DFT results

| formula | symmetry | system | method | remark | conduction band minimum below the vacuum level [eV] |
|---|---|---|---|---|---|
| In3GaAl2N6 | C2 | (100) surface, 14.9 Å film | r2SCAN+D3(BJ) | - | 4.21 |
| HgCd₄S₄Se(010) surface | Imm2, orthorhombic | 4.2 Å thin film | HSE06 | - | 3.61 |
| SnTeS₄ | Pmn2₁, orthorhombic | nanosheet, 2-layer-thick film | r2SCAN+D3(BJ) | - | 5.10 |
| SnAg₂SSe₂(010) surface | Cmc2₁, orthorhombic | 10.9 Å thin film | LDA | - | 5.06 |
| ordered Hf₀.₅Zr₀.₅S₂ | C2/c, monoclinic | nanosheet, 2-layer-thick film | HISS+SOC | - | 5.08 |
| ordered Ga₀.₅Al₀.₅Sb(110) surface | Pca2₁, orthorhombic | 10.6 Å thin film | HSEsol | - | 4.09 |
| BaAg2GeS4 | I222 | (100) surface, 10.0 Å film | PBEsol+D3(BJ) | doubtful: a label or description may not fit the structure that was computed | 4.12 |
| SbP | R3m, rhombohedral | nanosheet, 2-layer-thick film | TASK | doubtful | 3.05 |
| ScCa₂SbO₆(010) surface | P2₁/c, monoclinic | 5.6 Å thin film | HISS+SOC | - | 2.21 |
| LaSO(110) surface | Cmce, orthorhombic | 10.7 Å thin film | HSE06@PBE | - | 1.33 |
| MnRbFrF₆(110) surface | F-43m, cubic | 6.3 Å thin film | HISS | - | 3.39 |
| Ag2TlAsS4 | I222 | (001) surface, 12.1 Å film | HSE06 | - | 3.80 |
| InGa4P5 | R3m | (11-20) surface, 7.8 Å film | r2SCAN | - | 4.02 |
| Ga₆Se₅S | - | tellurium substituting for selenium (site 4 of 5) in a sheet, substituted fraction x = 1/15 | PBEsol+D3(BJ) | doubtful | 3.72 |
| In₂Co(101) surface | I4/mcm, tetragonal | 4.2 Å thin film | HSE06 | - | 3.80 |
| AgAsO3 | C2/m | (110) surface, 12.2 Å film | HISS | - | 4.68 |
| Rb2NaMnF6 | I4/mmm | (100) surface, 8.8 Å film | r2SCAN | - | 4.37 |
| Rb₂TeO₂F₄(101) surface | I4/m, tetragonal | 10.2 Å thin film | HISS+SOC | - | 1.88 |
| AsP | R-3m, rhombohedral | nanosheet, 2-layer-thick film | HSEsol | doubtful: this k-mesh is coarse for a metal | 4.37 |
| RuSeTe(010) surface | P2₁/c, monoclinic | 12.3 Å thin film | HSE06 | - | 4.30 |
| ordered SnS₁.₅Se₀.₅ | P-1, triclinic | nanosheet, 2-layer-thick film | PBEsol+D3(BJ) | - | 5.34 |
| Zn₃CdSe₃Te(11-20) surface | P3m1, trigonal | 8.2 Å thin film | PBEsol | - | 3.81 |
| ordered In₀.₂Al₀.₈Sb(100) surface | I-4, tetragonal | 14.8 Å thin film | HISS+SOC | - | 4.31 |
| AgP₃O₈(110) surface | C2/m, monoclinic | 8.2 Å thin film | LDA | - | 3.33 |
| Mg2MnCl6 | C2/m | sheet, 1 layer | r2SCAN+rVV10 | - | 3.76 |
| orthorhombic PbCaO₃(001) surface | - | 8.5 Å thin film | r2SCAN | - | 5.29 |
| Rb4GaI5 | I4 | (100) surface, 5.6 Å film | PBEsol | - | 2.28 |
| SrGaAlSe4 | P4/nbm | (101) surface, 7.2 Å film | PBEsol+D3 | - | 3.49 |
| Fr₂Te₃(110) surface | Cmc2₁, orthorhombic | 6.9 Å thin film | HSE12 | - | 2.30 |
| GaRbP(010) surface | C2/m, monoclinic | 9.9 Å thin film | HSE06 | - | 1.54 |
| RuSr₂H₆(110) surface | Fm-3m, cubic | 10.6 Å thin film | HSE06 | - | 1.69 |
| GaFeCsF₆(11-20) surface | P312, trigonal | 8.1 Å thin film | r2SCAN | - | 3.32 |